DFT results

Within r2SCAN, the cubic Si (311) surface (space group Fd-3m, no. 227) (18.0 Å thick slab, relaxed (1×1) surface cell, cleaved between planes 0.41 Å apart, topmost Si atom) is found to have an outward relaxation relative to the bulk-terminated position of -0.78 Å, a displacement parallel to the surface from the ideal bulk site of 0.85 Å, a QTAIM atomic charge of -0.08 e and a minimum Si-Si distance of 2.359 Å. The {100}-microfaceted close-packed step (A step) on the (111) surface of NiSi2 (fluorite structure, unreconstructed, Si-Ni-Si trilayer-terminated terraces, stoichiometric single-layer step, vicinal (223) surface, terrace width 15.4 Å, most stable edge termination in PBEsol at mid-range chemical potentials, lowest-coordinated atom 5-fold Si, for the 8-fold coordinated Si atom (cutoff 2.80 Å)) was studied in PBEsol, where its outward displacement from the bulk position normal to the vicinal surface equals 0.20 Å and its mean signed deviation of bond lengths from their bulk values equals 1.6 %. Within r2SCAN, the cubic Al (210) surface (space group Fm-3m, no. 225) (Al atom 1.68 Å beneath the top atom of a relaxed 1×1 slab, 16.1 Å thick, cleaved across a 0.89 Å interlayer gap) is found to have an outward relaxation relative to the bulk-terminated position of 0.00 Å, a displacement parallel to the surface from the ideal bulk site of 0.01 Å, a QTAIM atomic charge of 0.00 e and a minimum Al-Al distance of 2.762 Å. The close-packed steps (A and B in turn) on the (0001) surface of Ru (space group P63/mmc) (unreconstructed, one layer high, from the vicinal (0 1 -1 12) surface with terraces 14.0 Å wide, mean of two alternating steps, mean over the Ru atoms with 7 neighbours within 3.15 Å) was studied in PBEsol, where its outward displacement from the bulk position normal to the vicinal surface equals -0.14 Å, its mean signed deviation of bond lengths from their bulk values equals -2.5 % and its ε_d − E_F (occupied states only) equals -2.57 eV. the cubic CaF2 (311) surface (space group Fm-3m, no. 225) (fluorite-type structure, 16.4 Å slab, relaxed in the 1×1 cell, a corrugated cut whose sides interlock by 0.82 Å, with F outermost on both sides, for the Ca atom 1.00 Å below the outermost atom) was studied in r2SCAN, where its outward relaxation relative to the bulk-terminated position equals 0.08 Å, its displacement parallel to the surface from the ideal bulk site equals 0.22 Å, its QTAIM atomic charge equals 1.69 e and its nearest Ca–F separation equals 2.21 Å. The (110) surface of NbAl3 (space group I4/mmm) (D022 structure, 16.3 Å slab, relaxed in the 1×1 cell, cut between atomic planes 1.35 Å apart, with Al outermost on one side and Nb and Al on the other, on the side cut with Nb and Al outermost, for the Al atom 1.25 Å below the outermost atom) was studied in r2SCAN (remark: r2SCAN probably overstates the clean faces' magnetism), where its outward relaxation relative to the bulk-terminated position equals 0.10 Å, its displacement parallel to the surface from the ideal bulk site equals 0.17 Å, its QTAIM atomic charge equals 0.12 e and its nearest Al–Nb separation equals 2.701 Å. the cubic TiN (311) surface (space group Fm-3m, no. 225) (slab thickness 15.3 Å, 1×1 cell, relaxed, interplanar spacing at the cleavage plane 0.64 Å, terminations N and Ti, Ti side, Ti site at depth 1.15 Å from the outermost atom) was studied in r2SCAN (remark: r2SCAN probably overstates the clean faces' magnetism), where its outward relaxation relative to the bulk-terminated position equals -0.05 Å, its displacement parallel to the surface from the ideal bulk site equals 0.11 Å, its QTAIM atomic charge equals 1.62 e, its nearest Ti–N separation equals 2.028 Å and its local magnetic moment equals 0.05 μB. The (0001) surface of Be (space group P63/mmc) (17.8 Å slab, relaxed in the 1×1 cell, cut between atomic planes 1.78 Å apart, for the Be atom 1.84 Å below the outermost atom) was studied in r2SCAN, where its outward relaxation relative to the bulk-terminated position equals 0.05 Å, its displacement parallel to the surface from the ideal bulk site equals 0.00 Å and its minimum Be-Be distance equals 2.234 Å.